First-principles data

* Sn$_{3}$TiBa$_{4}$O$_{12}$ in Im$\bar{3}$m: DFT-PBEsol (remark: doubtful: it includes the strain energy of another functional's geometry) formation energy -2.51 eV per atom
* ordered Cs$_{0.5}$K$_{1.5}$AgBi in Pm: DFT-PBE formation energy -0.33 eV per atom
* HfPbSrBaO$_{6}$ in F$\bar{4}$3m: MACE-MPA-0 (machine-learned potential) formation energy -2.66 eV per atom
* ordered Mg$_{0.75}$Cd$_{0.25}$Cu$_{2}$ in P$\bar{4}$m2: MACE-MPA-0 (machine-learned potential) formation energy -0.12 eV per atom